Computed values

compound	symmetry	case	theory	remark	result	expt.
AgCu₃Al₄	Cmmm	-	HSE12s+SOC	-	mean atomic volume 14.5 Å³ per atom	-
Ge₄S₃Te	R3m	-	PBEsol	-	ΔEf -0.04 eV atom⁻¹	-
NaAg₃ZrSe₄	P4̄3m	-2% biaxial strain in the (111) plane	PBEsol	without LO-TO splitting	highest optical phonon frequency at Γ 279 1/cm	-
fluorite CaF₂	-	-	PBEsol	-	direction-averaged lattice contribution to the thermal conductivity at 300 K 8.793 W/(m K); isotropic average of the lattice thermal conductivity tensor at 300 K in the absence of isotopic disorder 8.832 W/(m K)	thermal conductivity 10 W/(m K) (300 K)